Co4MnY (P-6m2), (20-21) surface plane by r2SCAN -> γ_surf 2.1 J/m^2
NiGeS (Pbca) by r2SCAN+rVV10 -> shear modulus of elasticity 82 GPa, E 202 GPa
La3Ru4Ir4B6 (Fmmm) by r2SCAN -> mass density 11.43 g cm⁻³, decomposition energy ΔEd (compound minus competing phases) 7 meV atom⁻¹, energy of cohesion 6.71 eV/atom, DOS at the Fermi level 0.35 per eV per atom
BaCu2SiTe4 (P3121), temperature: 600, bands: hse06, carriers: electrons, doping: 19 by AMSET without the carriers' screening of phonons (r2SCAN's bands fitted to HSE06's, with spin-orbit coupling) -> n-type Seebeck coefficient S (10¹⁹ cm⁻³, 600 K, AMSET) -370 μV/K, peak n-type thermoelectric power factor S²σ at 600 K from AMSET 9.6 μW/(cm K²), (S²σ)_max along the best-performing axis (n-type, T = 600 K, AMSET) 11.3 μW/(cm K²), best-to-worst-axis S²σ ratio at 600 K from AMSET, at the electron concentration that maximizes the best-axis S²σ 1.8, maximum n-type thermoelectric figure of merit at 600 K for an assumed κL 0.46
Bi2Sr2O5 (P2_1/m) by r2SCAN -> enthalpy of formation -2.1 eV/atom
IrCoRe3 (Cmcm) by r2SCAN -> mass density 19.57 g cm⁻³, decomposition energy ΔEd (compound minus competing phases) 86 meV atom⁻¹, energy of cohesion 7.00 eV/atom, DOS at the Fermi level 0.47 per eV per atom
BeSiB2As4 (I-4), (110) surface by r2SCAN (remark: may be polar) -> γ_surf 1.2 J/m^2
InNaTe2 (I-42d) by HSE06 -> calculated smallest direct gap 2.12 eV